Q: What does PET-OMat-S (machine-learned potential) give for Hg₂Cd₂S₂SeTe (space group Amm2)?
A: The transverse speed of sound in a polycrystal is 1.493 km/s and the elastic Debye temperature is 161.1 K.

Q: What does PET-MAD-S 1.6 (machine-learned potential) give for OsRu₃Te₄Se₄ (space group C2/m)?
A: The transverse speed of sound in a polycrystal is 2.936 km/s and the elastic Debye temperature is 350.3 K.

Q: What does MACE-MPA-0 (machine-learned potential) give for Ba3SrSe3Te (space group Pmmm)?
A: The transverse speed of sound in a polycrystal is 2.187 km/s and the elastic Debye temperature is 216.1 K.

Q: What does PBEsol give for SnSi₄Ge₄C (space group Cm)?
A: The transverse speed of sound in a polycrystal is 3.437 km/s and the elastic Debye temperature is 419.7 K.

Task: estimate the PBEsol result for iridium bismuth sulfide (IrBiS) (space group Pca2₁).
Answer: transverse speed of sound in a polycrystal 2.540 km/s and elastic Debye temperature 313.6 K

Task: estimate the PET-MAD-S 1.6 (machine-learned potential) result for La2Pd6SnGe (space group C2/m).
Answer: transverse speed of sound in a polycrystal 1.750 km/s and elastic Debye temperature 213.0 K

Q: What does MACE-MPA-0 (machine-learned potential) give for barium hafnium zirconium oxide (Ba₂HfZr₂O₈) (space group C2/m)?
A: The transverse speed of sound in a polycrystal is 2.536 km/s and the elastic Debye temperature is 329.1 K.

Task: estimate the r²SCAN result for HfZn3Al2Ga (space group C2/m).
Answer: transverse speed of sound in a polycrystal 2.854 km/s and elastic Debye temperature 361.3 K

Q: What does PET-MAD-S 1.6 (machine-learned potential) give for Hg₄CdS₂Se₃ (space group Cm)?
A: The transverse speed of sound in a polycrystal is 1.370 km/s and the elastic Debye temperature is 151.3 K.

Q: What does PET-MAD-S 1.6 (machine-learned potential) give for Ba3CaTe3Se (space group Amm2)?
A: The transverse speed of sound in a polycrystal is 2.038 km/s and the elastic Debye temperature is 198.7 K.

Q: What does PET-MAD-S 1.6 (machine-learned potential) give for ZrMgK₂Se₂S₂ (space group P2/m)?
A: The transverse speed of sound in a polycrystal is 2.877 km/s and the elastic Debye temperature is 326.6 K.

Q: What does PET-MAD-S 1.6 (machine-learned potential) give for Cd₂SiGeP₃As (space group P1)?
A: The transverse speed of sound in a polycrystal is 2.791 km/s and the elastic Debye temperature is 328.1 K.